titanite-type CaGe2O5 (C2/c, no. 15), applied [100]–[010] shear of +1.8% / PET-MAD-S 1.6 (machine-learned potential) / elastic strain energy 0.665 meV atom⁻¹ / shear stress σs 1.043 GPa
Pt3NbS8 (P-3m1, no. 164), under biaxial strain of +3.6% in the (0001) plane / v2-sregTM / density of states within about 0.4 eV of the Fermi energy 0.252 states/eV per atom
SnMgH6 (P312, no. 149) / WC / atomic volume 10.1 Å³/atom
ordered In0.8Al0.2Sb (Cm, no. 8) / r2SCAN / hole effective mass (harmonic mean over directions) 0.067 m_e
AgZrNO (P4/mmm) / HSEsol / density of states within about 0.2 eV of the Fermi energy 0.180 states/eV per atom / mean Fermi velocity ⟨vF⟩ 7.544 10⁵ m/s
AgCu7 (P-6m2), at 6 GPa / PET-OMat-S (machine-learned potential) / atomic volume 13.2 Å³/atom
Ta2MoS5Se (Cm), +4.5% shear strain between [100] and [010] / LDA / density of states within about 0.2 eV of the Fermi energy 0.623 states/eV per atom
FeMn (Cmmm, no. 65), under biaxial strain of +2.4% in the (010) plane / r2SCAN (remark: doubtful: it relaxed to a cell whose proportions differ from the given one's by over 8%) / magnetization M 3.24 Bohr magnetons per atom
Cd4Sb2Se (I4/mmm, no. 139) / PBEsol+D3(BJ) / atomic volume 27.3 Å³/atom
S (I4/mmm, no. 139) / rVV10 / density of states within about 0.2 eV of the Fermi energy 0.357 states/eV per atom / mean Fermi velocity ⟨vF⟩ 8.111 10⁵ m/s
ordered Cu4Sn0.5Ge0.5 (P422, no. 89), +0.5% [110] uniaxial strain / HSE06 / computed band gap Eg 0.00 eV
RuW (P4/nmm, no. 129) / PBEsol / atomic volume 14.6 Å³/atom
CuAg3Se2 (Ibam, no. 72) / vdW-DF3-opt1 (remark: doubtful: it includes the strain energy of another functional's geometry) / energy per atom referenced to the R32 structure 2.37 meV atom⁻¹
1T-TiSe2 / r2SCAN+D3(BJ) / bulk modulus 38 GPa
PtCoGeSi (Pm) / SCAN (remark: doubtful: it includes the strain energy of another functional's geometry) / ΔEf -0.56 eV per atom
NbSe2 (P63/mmc), -1.5% uniaxial strain along [1-100] / r2SCAN+D3(BJ) / length of lattice vector c 25.00 Å / density 6.464 g/cm3 / average nearest-neighbor distance 2.586 Å / shortest bond length from Nb to its first coordination sphere 2.585 Å / d_max from Nb to its first coordination shell 2.597 Å / average transverse strain 0.335 % [measured: unstrained NbSe2 (2H, P63/mmc): density 6.3 g/cm³; unstrained NbSe2 (4H, P63/mmc): a = 3.44, c = 25.24 Å (phase reported at Nb excess x 0.05-0.17)]